DFT results

r2SCAN+U gives Al5NiO9 (Cc, No. 9) (remark: the magnetic order is undecided) a net magnetic moment of 0.07 μB per atom.
r²SCAN gives Ca7FeHf6N14 (P-1, No. 2) a net magnetic moment of 0.00 μB per atom.
r²SCAN gives VRhGa2 (Pmmn) a net magnetic moment of 0.00 μB per atom.
r2SCAN+rVV10 predicts that NiS6Ta2 (C2/m, No. 12) has a net magnetic moment of 0.00 μB per atom.
r²SCAN predicts that Al26B54U (P6/mmm, No. 191) (remark: the magnetic order is undecided) has a net magnetic moment of 0.02 μB per atom.
r2SCAN+U gives AuCu7GdLa23O48 (Cm, No. 8) (remark: the magnetic order is undecided) a net magnetic moment of 0.09 μB per atom.
HSE06 predicts that MnGeO3 (manganese metagermanate) (I41/a, No. 88) (remark: the magnetic order is undecided) has a net magnetic moment of 0.00 μB per atom.
r²SCAN predicts that PrRhSi (P4/nmm) (remark: 4f moments left out) has a net magnetic moment of 0.00 μB per atom.
HSE06 predicts that Sn2GeO6 (P321) has a net magnetic moment of 0.00 μB per atom.
r²SCAN gives Al12Si (Im-3, No. 204) a net magnetic moment of 0.00 μB per atom.
r2SCANh predicts that Hf3O3N2 (Cmcm) has a net magnetic moment of 0.00 μB per atom.
r2SCAN+U predicts that La2NiO3F2 (C2/c) has a net magnetic moment of 0.00 μB per atom.
r2SCAN+rVV10 gives Cs2Be7FeHf8Te8 (P1) a net magnetic moment of 0.00 μB per atom.
r2SCAN+U predicts that O9P2SiV (P4/ncc, No. 130) (remark: the magnetic order is undecided) has a net magnetic moment of 0.00 μB per atom.
HSE06+D3 gives SrAg2GeS4 (I222) a net magnetic moment of 0.00 μB per atom.
r²SCAN gives NaO3Tc (Pnma, No. 62) a net magnetic moment of 0.00 μB per atom.